Calculated properties

* SnPbGe10 (Cm, no. 8): MACE-MPA-0 (machine-learned potential) formation energy 0.08 eV/atom
* SrMgAg2Si2 (P-3m1, no. 164): r2SCAN resistivity from phonons at 300 K (in the basal plane) 18.26 μΩ cm, resistivity from phonons at 300 K (along c) 36.57 μΩ cm, electron-phonon coupling constant λ 0.442, electrons' mean free path at 300 K 7.949 nm
* LaRh2Zn2B (P4/mmm, no. 123): r2SCAN density of states within about 0.2 eV of the Fermi level 0.291 states/eV per atom, Drude plasma energy (mean over directions) 3.120 eV, Drude plasma energy (in the basal plane) 2.851 eV, Drude plasma energy (along c) 3.597 eV, resistivity times mean free path, ρλ (mean over directions) 26.87 10⁻¹⁶ Ω m², resistivity times mean free path, ρλ (in the basal plane) 30.75 10⁻¹⁶ Ω m²
* RbBrCl2 (R-3m): vdW-DF-cx bulk modulus 13 GPa
* Al4PAsSb2 (I-42m, no. 121): r2SCAN formation energy -0.42 eV/atom
* InGa3P2Sb2 (P-4m2, no. 115), -3% biaxial (001) strain at constant perpendicular cell length: PET-MAD-S 1.6 (machine-learned potential) (remark: without LO-TO splitting) highest zone-center phonon frequency 355 cm-1
* La6N4SO (C2/m, no. 12): MACE-MPA-0 (machine-learned potential) shear modulus (Hill average) 49.15 GPa, Young's modulus (Hill average) 127.3 GPa, Poisson's ratio (Hill average) 0.295, longitudinal speed of sound in a polycrystal 5.029 km/s, transverse speed of sound in a polycrystal 2.713 km/s, elastic Debye temperature 335.4 K
* FeAu5 (Cmmm): EAM (force field) bulk modulus 178 GPa